Relaxed structures from a DFT study of the aqueous equilibrium [Fe(H2O)6]³⁺ + C7H4O3²⁻ ⇌ [Fe(C7H4O3)(H2O)4]⁺ + 2 H2O; ligand, in any protonation state: salicylate

They can include metastable forms and fragments. Learned potentials proposed many of the starting structures.

A dissolved species (7 C, 1 Fe, 12 H and 7 O atoms, charge +1, sextet), relaxed in B3LYP-D4 in a continuum of water:
27
pbc="F F F"
Fe 0.42 -0.113 1.429
O 0.057 -0.933 -0.215
C -0.317 -0.41 -1.374
C -0.467 -1.291 -2.47
C -0.855 -0.818 -3.718
C -1.106 0.55 -3.906
C -0.964 1.427 -2.832
C -0.572 0.982 -1.558
C -0.449 2.001 -0.467
O -0.073 1.613 0.72
O -0.702 3.193 -0.688
H -0.267 -2.351 -2.304
H -0.964 -1.516 -4.551
H -1.412 0.927 -4.884
H -1.158 2.491 -2.97
O -1.535 -0.383 2.253
O 2.488 0.212 1.002
O 0.951 -2.026 2.199
O 0.916 0.688 3.355
H 0.895 -2.153 3.161
H 3.076 -0.521 1.252
H -1.87 0.373 2.766
H 1.821 0.538 3.678
H -1.631 -1.157 2.833
H 0.514 -2.794 1.796
H 0.325 0.464 4.093
H 2.878 1.009 1.4

A dissolved species (7 C, 1 Fe, 12 H and 7 O atoms, charge +1, sextet), relaxed in B3LYP-D4 in a continuum of water:
27
pbc="F F F"
Fe 1.375 0.47 0.359
O 0.229 -0.436 -0.815
C -1.074 -0.664 -0.744
C -1.665 -1.412 -1.788
C -3.025 -1.694 -1.784
C -3.835 -1.235 -0.734
C -3.265 -0.495 0.299
C -1.893 -0.193 0.326
C -1.374 0.61 1.48
O -0.1 0.89 1.532
O -2.14 1.001 2.37
H -1.017 -1.761 -2.596
H -3.46 -2.275 -2.601
H -4.905 -1.453 -0.725
H -3.888 -0.134 1.118
O 1.223 2.349 -0.648
O 3.002 -0.053 -0.914
O 1.877 -1.259 1.517
O 2.797 1.471 1.609
H 1.81 2.449 -1.416
H 1.37 3.138 -0.1
H 2.789 -0.198 -1.851
H 3.782 0.527 -0.899
H 2.706 -1.698 1.261
H 1.942 -1.114 2.476
H 3.483 0.925 2.028
H 3.256 2.244 1.24

A dissolved species (7 C, 1 Fe, 14 H and 8 O atoms, charge +1, sextet), relaxed in B3LYP-D4 in a continuum of water:
30
pbc="F F F"
Fe -1.446 -1.723 0.164
O 2.545 2.272 1.465
C 2.182 2.442 0.177
C 2.78 3.484 -0.55
C 2.434 3.694 -1.881
C 1.486 2.874 -2.516
C 0.89 1.843 -1.801
C 1.222 1.607 -0.452
C 0.582 0.506 0.299
O 0.9 0.298 1.503
O -0.289 -0.211 -0.32
H 3.515 4.118 -0.049
H 2.908 4.509 -2.434
H 1.22 3.046 -3.561
H 0.152 1.196 -2.276
O -2.359 -1.868 -1.431
O -0.467 -1.858 2.067
O -2.657 -3.253 1.051
O -2.783 -0.317 1.066
O 0.044 -3.138 -0.368
H 0.42 -3.651 0.367
H -3.557 -0.714 1.501
H -2.953 -2.613 -1.61
H 0.12 -1.047 2.07
H -2.238 -3.786 1.748
H 2.028 1.497 1.811
H -1.049 -1.786 2.841
H -0.216 -3.784 -1.047
H -3.048 -3.887 0.427
H -2.366 0.25 1.737

A dissolved species (7 C, 1 Fe, 12 H and 7 O atoms, charge +1, sextet), relaxed in B3LYP-D4 in a continuum of water:
27
pbc="F F F"
Fe -1.426 -0.967 -1.715
O 1.687 2.184 0.12
C 1.588 1.458 1.251
C 2.342 1.857 2.366
C 2.27 1.134 3.552
C 1.448 -0.002 3.659
C 0.7 -0.404 2.562
C 0.755 0.312 1.348
C -0.039 -0.124 0.2
O -0.023 0.52 -0.906
O -0.783 -1.166 0.242
H 2.98 2.739 2.279
H 2.863 1.458 4.411
H 1.399 -0.561 4.596
H 0.055 -1.282 2.621
O 0.261 -2.05 -2.392
O -1.282 0.025 -3.545
O -2.95 0.343 -1.095
O -2.609 -2.329 -2
H -2.729 1.289 -1.076
H 1.016 -1.496 -2.655
H -2.316 -3.206 -2.296
H -1.081 0.976 -3.495
H 1.097 1.776 -0.56
H -2.044 -0.062 -4.144
H 0.617 -2.695 -1.756
H -3.795 0.27 -1.572

A dissolved species (7 C, 1 Fe, 10 H and 6 O atoms, charge +1, sextet), relaxed in B3LYP-D4 in a continuum of water:
24
pbc="F F F"
Fe -0.958 0.748 1.282
O -0.818 0.169 -0.485
C 0.167 -0.432 -1.131
C -0.046 -0.776 -2.487
C 0.95 -1.41 -3.22
C 2.181 -1.714 -2.62
C 2.401 -1.377 -1.284
C 1.417 -0.738 -0.515
C 1.738 -0.412 0.911
O 0.825 0.169 1.649
O 2.843 -0.685 1.389
H -1.011 -0.529 -2.933
H 0.769 -1.67 -4.266
H 2.966 -2.211 -3.193
H 3.357 -1.61 -0.813
O -1.103 1.349 3.317
O -2.572 -0.44 1.691
O -1.304 2.697 0.77
H -0.317 1.783 3.689
H -1.863 1.893 3.585
H -3.161 -0.253 2.441
H -3.122 -0.781 0.965
H -1.746 3.305 1.387
H -1.594 2.927 -0.13

A dissolved species (7 C, 1 Fe, 14 H and 8 O atoms, charge +1, sextet), relaxed in B3LYP-D4 in a continuum of water:
30
pbc="F F F"
Fe -1.477 -1.738 0.235
O 2.559 2.255 1.446
C 2.191 2.402 0.157
C 2.789 3.428 -0.593
C 2.438 3.614 -1.926
C 1.484 2.786 -2.542
C 0.888 1.77 -1.804
C 1.225 1.558 -0.452
C 0.586 0.473 0.322
O 0.908 0.29 1.529
O -0.287 -0.257 -0.279
H 3.529 4.068 -0.108
H 2.912 4.416 -2.497
H 1.214 2.938 -3.588
H 0.146 1.116 -2.263
O -2.462 -1.898 -1.319
O -0.489 -1.827 2.134
O -2.634 -3.32 1.093
O -2.818 -0.355 1.145
O 0.01 -3.152 -0.328
H 0.473 -3.573 0.416
H -3.761 -0.538 0.995
H -2.3 -1.252 -2.025
H 0.107 -1.021 2.123
H -2.183 -3.876 1.751
H 2.041 1.49 1.809
H -1.054 -1.753 2.92
H -0.301 -3.876 -0.897
H -3.018 -3.933 0.444
H -2.717 -0.235 2.104

A dissolved species (7 C, 1 Fe, 12 H and 7 O atoms, charge +1, sextet), relaxed in B3LYP-D4 in a continuum of water:
27
pbc="F F F"
Fe -1.515 0.523 -0.206
O 0.316 0.891 -0.315
C 1.373 0.165 0.019
C 2.65 0.729 -0.203
C 3.805 0.025 0.116
C 3.715 -1.262 0.667
C 2.46 -1.826 0.893
C 1.274 -1.142 0.582
C -0.029 -1.827 0.865
O -1.141 -1.211 0.579
O -0.046 -2.96 1.366
H 2.699 1.732 -0.633
H 4.783 0.479 -0.065
H 4.619 -1.82 0.919
H 2.382 -2.826 1.322
O -1.923 2.342 -1.237
O -3.638 0.293 -0.087
O -1.76 1.557 1.632
O -1.756 -0.435 -2.115
H -2.791 2.42 -1.668
H -1.266 2.621 -1.898
H -4.047 0.205 0.79
H -4.011 -0.422 -0.629
H -0.948 1.636 2.16
H -2.444 1.232 2.242
H -1.545 0.119 -2.885
H -1.214 -1.237 -2.212

A dissolved species (7 C, 1 Fe, 14 H and 8 O atoms, charge +1, sextet), relaxed in B3LYP-D4 in a continuum of water:
30
pbc="F F F"
Fe -0.084 -2.013 0.983
O 2.823 2.453 -1.134
C 1.512 2.737 -1.274
C 1.152 3.961 -1.862
C -0.191 4.289 -2.022
C -1.202 3.409 -1.6
C -0.85 2.197 -1.018
C 0.502 1.838 -0.844
C 0.87 0.544 -0.224
O -0.096 -0.229 0.144
O 2.082 0.24 -0.076
H 1.943 4.639 -2.187
H -0.457 5.244 -2.481
H -2.253 3.673 -1.729
H -1.62 1.5 -0.685
O -0.31 -1.231 2.934
O -2.245 -1.778 0.919
O -0.583 -3.905 1.867
O 1.741 -2.239 1.074
O -0.323 -3.013 -0.87
H 2.874 1.557 -0.702
H 0.388 -1.461 3.57
H -1.156 -1.402 3.381
H -2.577 -1.161 0.245
H -2.778 -2.585 0.83
H -0.259 -4.685 1.386
H -0.288 -4.019 2.787
H 2.172 -1.436 0.698
H -1.166 -3.475 -1.015
H 0.378 -3.648 -1.094

A dissolved species (7 C, 1 Fe, 12 H and 7 O atoms, charge +1, sextet), relaxed in B3LYP-D4 in a continuum of water:
27
pbc="F F F"
Fe 0.774 -1.521 0.806
O -0.354 0.037 0.907
C -0.689 1 0.082
C -1.556 2.022 0.542
C -1.939 3.062 -0.289
C -1.479 3.133 -1.619
C -0.633 2.146 -2.095
C -0.223 1.071 -1.27
C 0.665 0.05 -1.799
O 1.093 -0.939 -1.168
O 1.039 0.204 -3.061
H -1.91 1.963 1.574
H -2.608 3.837 0.095
H -1.786 3.955 -2.268
H -0.27 2.19 -3.122
O 2.402 -0.286 1.459
O -0.961 -2.638 0.21
O 0.359 -1.961 2.843
O 1.886 -3.005 0.597
H 2.141 0.507 1.956
H -1.812 -2.287 0.52
H -0.457 -1.567 3.197
H 2.234 -3.232 -0.278
H 3.086 -0.725 1.992
H 1.632 -0.528 -3.32
H 0.325 -2.904 3.076
H -0.96 -3.584 0.434

A dissolved species (7 C, 1 Fe, 12 H and 7 O atoms, charge +1, sextet), relaxed in B3LYP-D4 in a continuum of water:
27
pbc="F F F"
Fe 1.174 0.837 -0.59
O 0.609 -0.642 0.412
C -0.603 -1.073 0.724
C -0.703 -2.281 1.453
C -1.942 -2.796 1.812
C -3.118 -2.118 1.455
C -3.031 -0.926 0.738
C -1.795 -0.379 0.358
C -1.799 0.908 -0.408
O -0.661 1.419 -0.787
O -2.866 1.477 -0.678
H 0.223 -2.793 1.722
H -1.997 -3.732 2.374
H -4.094 -2.519 1.734
H -3.94 -0.392 0.458
O 1.529 2.121 1.071
O 1.107 -0.155 -2.483
O 3.178 0.133 -0.496
O 1.971 2.499 -1.683
H 1.136 1.807 1.903
H 2.462 2.307 1.274
H 1.928 -0.134 -3.004
H 0.407 0.163 -3.078
H 3.888 0.794 -0.565
H 3.404 -0.431 0.263
H 1.76 3.385 -1.344
H 1.77 2.521 -2.633

A dissolved species (7 C, 1 Fe, 12 H and 7 O atoms, charge +1, sextet), relaxed in B3LYP-D4 in a continuum of water:
27
pbc="F F F"
Fe -1.419 -0.956 -1.719
O 1.709 2.173 0.101
C 1.601 1.458 1.238
C 2.357 1.861 2.35
C 2.276 1.151 3.543
C 1.444 0.023 3.66
C 0.694 -0.382 2.565
C 0.757 0.321 1.344
C -0.039 -0.12 0.2
O -0.007 0.508 -0.916
O -0.799 -1.148 0.252
H 3.003 2.737 2.256
H 2.871 1.477 4.4
H 1.389 -0.527 4.601
H 0.041 -1.254 2.631
O 0.27 -2.044 -2.386
O -1.287 0.072 -3.533
O -2.966 0.324 -1.088
O -2.574 -2.332 -2.044
H -2.748 1.27 -1.025
H 1.112 -1.557 -2.345
H -2.275 -3.194 -2.377
H -1.128 1.029 -3.466
H 1.119 1.763 -0.578
H -2.036 -0.038 -4.145
H 0.427 -2.884 -1.922
H -3.792 0.27 -1.599

A dissolved species with 12 outer waters (7 C, 1 Fe, 36 H and 19 O atoms, charge +1, sextet), relaxed in B3LYP-D4 in a continuum of water:
63
pbc="F F F"
Fe 0.027 0.128 -0.691
O 1.873 0.607 -0.701
C 2.909 -0.073 -0.222
C 4.101 0.638 0.045
C 5.221 -0.008 0.557
C 5.187 -1.388 0.81
C 4.024 -2.101 0.539
C 2.872 -1.476 0.027
C 1.672 -2.321 -0.247
O 0.565 -1.761 -0.602
O 1.74 -3.564 -0.131
H 4.116 1.71 -0.163
H 6.128 0.566 0.76
H 6.064 -1.898 1.215
H 3.986 -3.175 0.726
O -0.571 2.102 -0.813
O -2.02 -0.401 -0.465
O 0.02 0.248 1.437
O -0.179 -0.008 -2.732
H -1.534 2.294 -0.895
H -0.102 2.831 -0.323
H -2.341 -0.22 0.462
H -2.247 -1.347 -0.681
H 0.681 0.893 1.796
H -0.873 0.488 1.795
H -0.098 0.834 -3.26
H -0.873 -0.61 -3.121
O -0.79 -4.282 0.47
H -0.878 -5.224 0.675
H 0.147 -4.147 0.163
O 0.346 2.302 -3.977
H 1 2.643 -3.314
H -0.389 2.934 -3.955
O -2.575 0.408 2.009
H -3.256 1.12 1.955
H -2.847 -0.265 2.679
O -3.269 2.012 -1.119
H -3.074 1.05 -1.13
H -3.682 2.215 -1.972
O 1.874 2.06 2.264
H 2.77 1.738 2.068
H 1.887 2.292 3.207
O 0.973 3.898 0.397
H 0.609 4.695 0.812
H 1.345 3.354 1.131
O 2.218 2.988 -2.072
H 1.85 3.579 -1.388
H 2.193 2.112 -1.622
O -2.836 -1.692 3.727
H -1.996 -2.039 3.329
H -3.519 -2.334 3.481
O -4.359 2.39 1.402
H -4.052 2.373 0.466
H -4.128 3.274 1.728
O -0.465 -2.408 2.567
H -0.19 -1.588 2.113
H -0.612 -3.065 1.853
O -2.515 -2.941 -1.133
H -1.912 -3.508 -0.584
H -3.41 -3.282 -0.992
O -1.907 -1.838 -3.61
H -2.744 -1.511 -3.974
H -2.153 -2.306 -2.779

A dissolved species with 12 outer waters (7 C, 1 Fe, 38 H and 20 O atoms, charge +1, sextet), relaxed in B3LYP-D4 in a continuum of water:
66
pbc="F F F"
Fe -0.426 -0.198 -0.119
O 3.368 4.009 1.325
C 2.888 4.274 0.092
C 3.356 5.421 -0.571
C 2.885 5.733 -1.842
C 1.939 4.913 -2.48
C 1.473 3.778 -1.828
C 1.934 3.436 -0.541
C 1.425 2.224 0.139
O 1.853 1.938 1.3
O 0.56 1.511 -0.475
H 4.09 6.053 -0.068
H 3.258 6.628 -2.346
H 1.573 5.165 -3.478
H 0.74 3.128 -2.306
O -1.144 -0.344 -1.859
O 0.276 -0.105 1.882
O -1.347 -1.915 0.562
O -2.152 0.85 0.576
O 1.279 -1.319 -0.592
H 1.731 -1.791 0.159
H -2.938 0.556 0.065
H -0.771 0.236 -2.569
H 0.893 0.67 1.903
H -0.855 -2.546 1.149
H 2.922 3.176 1.632
H -0.473 0.084 2.507
H 1.041 -1.988 -1.28
H -2.067 -2.391 0.074
H -2.316 0.638 1.532
O 0.097 -2.614 -2.686
H -0.482 -3.41 -2.608
H -0.5 -1.852 -2.471
O -1.732 -4.644 -2.314
H -2.165 -4.938 -3.129
H -2.405 -4.093 -1.85
O 1.06 -1.385 -4.931
H 0.769 -1.947 -4.171
H 2.028 -1.41 -4.909
O 3.749 -0.039 2.088
H 3.139 0.661 1.776
H 3.902 0.167 3.023
O -2.486 2.004 5.218
H -2.035 1.784 6.049
H -3.422 2.075 5.463
O 0.02 0.985 -3.971
H -0.607 1.327 -4.626
H 0.416 0.181 -4.389
O -1.905 -2.395 4.039
H -2.681 -2.941 3.84
H -1.187 -2.762 3.475
O -3.753 -0.368 -1.407
H -2.825 -0.32 -1.77
H -4.33 0.046 -2.066
O -2.045 0.199 3.187
H -2.108 -0.725 3.533
H -2.21 0.81 3.944
O 2.519 -2.386 1.535
H 3.212 -3.04 1.358
H 2.99 -1.56 1.827
O 0.072 -3.375 2.3
H 0.988 -3.041 2.135
H 0.119 -4.338 2.206
O -3.385 -2.992 -0.83
H -3.712 -2.102 -1.114
H -4.096 -3.384 -0.3
